Simulation summary

compound & theory & remark & standard reduction potential vs SHE [V] \\
\hline
aqueous half-reaction [FeCl4]⁻ + e⁻ ⇌ [FeCl4]²⁻ & LC-ωPBE-D3(BJ)/SMD//B3LYP-D4 with no outer waters and a literature proton hydration energy & the same calculation in ωB97M-V/SMD missed its lab check; the method's mean absolute error on like measurements is 0.44 V & 0.61 \\
the aqueous half-reaction [Sb(OH)4(H2O)2]⁺ + 2 e⁻ ⇌ [Sb(OH)4]⁻ + 2 H2O & DLPNO-CCSD(T)/CBS//B3LYP-D4 plus ωB97M-V/SMD solvation with no outer waters and a literature proton hydration energy & the same calculation in ωB97M-V/SMD missed its lab check; the method's mean absolute error on like measurements is 0.29 V & 0.42 \\